Calculated properties

C54 TiSi2, point defect In_{Si} by r²SCAN (remark: not checked against measurements) -> lowest principal value of the elastic dipole (positive if it expands the crystal) 8.5 eV, middle principal value of the elastic dipole (positive if it expands the crystal) 10.8 eV, highest principal value of the elastic dipole (positive if it expands the crystal) 12.3 eV
bare Cu(100) following iodine adsorption, 3.9 × 10¹⁴ cm⁻² I added, reaction I(g) → I(surface), 1.01 nm² cell by rev-vdW-DF2//r²SCAN+rVV10 (remark: r2SCAN+rVV10 missed its lab check) -> mean reaction energy (from zero up to this coverage) -3.06 eV
InP (F-43m) with Se on 3.12% of the P sites (6.1×10²⁰ cm⁻³), periodic array of neutral dopants, at the undoped r2SCAN+rVV10 lattice, no spin-orbit coupling by r²SCAN (remark: not checked against measurements) -> Fermi level above the conduction band edge (undoped host with as many electrons in rigid bands) 0.920 eV, density of states at the Fermi level (undoped host with as many electrons in rigid bands) 3.7e+21 per eV per cm³
amorphous In-Ga-Zn-O (In:Ga:Zn = 3:1:1), O atom (bonded to 2 In, 1 Ga and 1 Zn at 1.88 to 2.28 Å) (the lower in coupling of 2 such), defect-free, quenched sample 2 by LAK on r²SCAN geometries (remark: such values missed their lab check; a learned potential made the glass) -> quadrupole coupling C_Q of ¹⁷O -2.74 MHz
amorphous Al2O3 with a surface OH density of 7.2 nm⁻², surface Al atom (bonded to 5 O, and to F of the adsorbate; 3.5 Å below the adsorbate-free surface's top heavy atom) beside intact adsorbed ClF3, coverage 0.90 per nm² by PBEsol ΔSCF on r²SCAN+rVV10 geometries (remark: its lab check passed, but had no case like this; one small patch, and a learned potential made the glass; the surface is metastable, as it has a lower form; its calibration, in a metal, may not carry over; at best metastable, as a reacted form is lower) -> core-level Al 2p3/2 binding energy (from the vacuum level of the adsorbate-free surface, calibrated to one measured line) 79.03 eV
appearance of Ru⁺ from gas-phase RuCl under electron impact (co-products: Cl + 2 e⁻) by B2GP-PLYP-D3(BJ)//ωB97X-D3(BJ) (remark: not checked against measurements; an atom's spin-orbit lowering may be too small) -> thermochemical threshold energy at 0 K 10.82 eV
NaCl-type Al0.83Sc0.17N with Y substituting 16.7% of the cations, stress-free, one quasi-random Al32Sc8Y8N48 cell by r²SCAN+rVV10 (remark: not checked against measurements) -> lattice constant a 4.307 Å
amorphous In-Ga-Zn oxide (In:Ga:Zn = 1:3:2), In atom (bonded to 5 O; 2.48 Å from the defect) at an O vacancy (charge 0; the missing O was bonded to 2 In, 1 Ga and 1 Zn; nearest metals In at 1.4 Å, Ga at 1.6 Å, In at 2.5 Å, Zn at 2.6 Å and Ga at 3.7 Å) by r²SCAN (remark: such values missed their lab check, which had only other elements; a learned potential made the glass) -> quadrupole coupling C_Q of ¹¹⁵In 407 MHz, field-gradient asymmetry η 0.85
trivalent germanium center (three Ge-Ge back bonds) plus added fluorine near the (001) Ge/SiO2 boundary, 0.7 Å into the Ge from interface 1 by r²SCAN (remark: one site in one model; shallow levels aren't counted; a lower structure may be missing) -> stable charge across the gap of Ge 0.00 e
gaseous SnH3(OSiMe3), name: trihydrido(trimethylsiloxo)tin by B2GP-PLYP-D3(BJ)//ωB97X-D3(BJ) (remark: not checked against measurements) -> vertical ionization energy 9.89 eV, adiabatic ionization energy 8.83 eV, adiabatic electron affinity 0.07 eV, anion vertical detachment energy 1.88 eV
reaction Al(CH3CH(CH2)CH3)3(g) + Ti(C6H6)2(g) → TiAl(s) + 21/8 CH3C(CH2)CH3(g) + 9/2 CH3CCH(g) by rev-vdW-DF2 (remark: this method missed its lab check, putting depositions too far uphill) -> electronic reaction energy 9.16 eV, reaction free energy with each gas at 1 bar (200 °C) 4.21 eV, reaction free energy with each gas at 1 bar (300 °C) 3.27 eV, reaction free energy with each gas at 1 bar (400 °C) 2.34 eV
B2 NiAl [Pm-3m], Mn on Ni's site by PBEsol (remark: not checked against measurements) -> change in formation energy at a hydrostatic volume change of -1.5% 9 meV, change in formation energy at a hydrostatic volume change of +1.5% -9 meV, change in formation energy at -2% biaxial strain in the (001) plane -9 meV, change in formation energy at +2% biaxial strain in the (001) plane -37 meV, change in formation energy at -1% strain under uniaxial stress along [100] -1 meV, change in formation energy at +1% strain under uniaxial stress along [100] -3 meV
indium gallium oxide (amorphous, 1 In per 1 Ga), H atom (neighbours Ga at 1.55 Å (which has 3 O), In at 1.92 Å (4 O); nearest O at 2.26 and 2.44 Å) at interstitial H (charge -1; as H on metal; nearest metals Ga at 1.5 Å, In at 1.9 Å, In at 3.1 Å, Ga at 3.2 Å and Ga at 3.2 Å) by HSE06 on r²SCAN geometries (remark: such values missed their lab check, which had only other elements; a learned potential made the glass; usually not the lowest form at this charge) -> quadrupole coupling C_Q of ²H 0.106 MHz, field-gradient asymmetry η 0.13
cleavage of the Si–O bond in Si(CH3)3-OSi(OH)3 (a model cluster for a silylated oxide or low-k dielectric) by aqueous H2F3⁻, 3 further explicit waters, etchant at 1 mol/L, direct path with no adduct by PBE0-D3(BJ)/SMD//B3LYP-D4 (remark: this method missed its lab check; the change with temperature is unreliable) -> log10 of the Eyring rate per bond in s⁻¹ (80 °C, 1 mol/L of etchant) -1.8
GaMe3 adsorbed on bare β-Ga2O3(010), coverage 0.73 per nm², intact by r²SCAN+rVV10 (remark: the surface is metastable, as it has a lower form; at best metastable, as a reacted form is lower in r2SCAN+rVV10) -> shortest bond from adsorbate Ga to surface O 2.04 Å, largest change in Ga-C bond length on adsorption 0.042 Å, largest change in C-H bond length on adsorption 0.011 Å
gas-phase reaction Ga(acnac)3 → Ga(acnac)2 + acnac, acnac: 4-methylamino-3-penten-2-onato by a collision-limit estimate on r²SCAN-D4//PBE0-D3(BJ) (remark: not checked against measurements; the program warned about an electronic state) -> log10 of an upper bound on the high-pressure rate constant in s⁻¹ (200 °C) -14.3, log10 of an upper bound on the high-pressure rate constant in s⁻¹ (300 °C) -7.9, log10 of an upper bound on the high-pressure rate constant in s⁻¹ (400 °C) -3.5